Si(CH3)3Cl/TaC(100) (clean surface), 0.78 intact molecules per nm² / r²SCAN+rVV10 (remark: at best metastable, as a reacted form is lower in r2SCAN+rVV10) / shortest bond from adsorbate Cl to surface Ta: 2.81 Å / largest change in Si-Cl bond length on adsorption: 0.038 Å